formula & symmetry & theory & result \\
\hline
monoclinic InIrSe3 & C2/m & r²SCAN+rVV10 & conduction-band density-of-states effective mass 1.4 m_0; conduction-band effective DOS at room temperature 4.1e+19 cm^-3; E_CB2 − E_CB1 0.81 eV; hole effective mass 0.68 m_0; m*_DOS,h 1.1 m_0; effective density of states for holes at room temperature 3.1e+19 cm^-3 \\
In2SiTe & I-42d & r²SCAN+rVV10 & conduction-band density-of-states effective mass 0.066 m_0; conduction-band effective DOS at room temperature 4.2e+17 cm^-3; E_CB2 − E_CB1 0.47 eV; hole effective mass 0.37 m_0; m*_DOS,h 1.0 m_0; effective density of states for holes at room temperature 2.5e+19 cm^-3 \\
monoclinic Ca2InTaO6 & P2_1/c & DFT-r2SCAN & conduction-band density-of-states effective mass 0.86 m_0; conduction-band effective DOS at room temperature 2e+19 cm^-3; E_CB2 − E_CB1 0.00 eV; hole effective mass 4.9 m_0; m*_DOS,h 13 m_0; effective density of states for holes at room temperature 1.2e+21 cm^-3 \\
monoclinic RuOF2 & P2_1 & DFT-r2SCAN & conduction-band density-of-states effective mass 2.2 m_0; conduction-band effective DOS at room temperature 8.3e+19 cm^-3; splitting between the lowest CB and the next like-spin CB 0.24 eV; hole effective mass 4.5 m_0; m*_DOS,h 8.7 m_0; effective density of states for holes at room temperature 6.4e+20 cm^-3 \\